Simulation summary

| compound | symmetry | system | functional | remark | result |
|---|---|---|---|---|---|
| Li$_4$HfPtO$_6$ | C2, No. 5 | - | AM05 | - | calculated E$_g$ 2.27 eV |
| K$_2$CuIrH$_6$ | P-3m1, No. 164 | - | PBEsol+SOC | - | electron band mass 0.73 m_0 |
| Bi2O2S | P-3m1 | - | DD-r²SCANH | - | calculated minimum vertical band gap 2.846 eV |
| Ga3AlN2As2 | Cm | - | DFT-PBEsol | - | density of states N(E) averaged over approximately E$_F$ ± 0.2 eV 0.134 states/eV per atom |
| In$_5$AlN$_6$ | Cmmm, No. 65 | - | PET-OMat-S (machine-learned potential) | - | mean atomic volume 12.4 Å³/atom |
| Ca2BiTaO6 | R-3 | - | DFT-PBEsol | - | B$_0$ 134 GPa |
| SnPbYI$_7$ | Cm, No. 8 | - | PET-OMAD-S (machine-learned potential) | without LO-TO splitting | highest-frequency Γ mode without LO–TO splitting 181 cm⁻¹ |
| Ru$_3$Ir$_2$Ag | P3m1, No. 156 | - | DFT-r2SCAN | - | ΔH$_f$ 0.15 eV atom⁻¹ |
| In$_2$HfN$_3$ | P-3m1, No. 164 | - | PET-OMat-S (machine-learned potential) | - | frequency of the lowest Γ-point optical mode (negative values denote imaginary frequencies) -268.5 cm⁻¹ |
| CdBeSSe | P3m1, No. 156 | - | DFT-PBEsol | - | mean atomic volume 20.6 Å³/atom |
| RhPt$_2$Sn$_2$ | P-3m1, No. 164 | lattice fixed to that of RhPt$_2$Ga$_2$ | DFT-r2SCAN | - | frequency of the lowest Γ-point optical mode (negative values denote imaginary frequencies) 89.55 cm⁻¹ |
| Sr2RuAlO6 | Fm-3m | - | HSE12s | not the ground state | highest spin magnetic moment among all atomic sites 1.864 μB |
| ordered MgSe$_{0.25}$Te$_{0.75}$ | Pmn2$_1$, No. 31 | - | SCAN+rVV10 | - | ΔH$_f$ -1.08 eV atom⁻¹ |
| ordered Hf$_{0.25}$Zr$_{0.25}$Ti$_{0.5}$NiGe | Pm, No. 6 | - | DFT-HSE06 | - | length of lattice vector a 7.002 Å; cell parameter along the b axis 4.043 Å; lattice constant c 7.021 Å; density 7.891 g/cm3; average nearest-neighbor distance ⟨d$_{NN}$⟩ 2.424 Å; angle between the a and c axes of the conventional cell 109.4 ° |
| RuW$_3$CN$_3$ | P-6m2, No. 187 | - | PET-OMAD-S (machine-learned potential) | - | ΔH$_f$ -0.10 eV atom⁻¹ |
| GdCuO$_2$ | P6$_3$/mmc, No. 194 | - | DFT-r2SCAN | - | highest spin magnetic moment among all atomic sites 6.916 μB |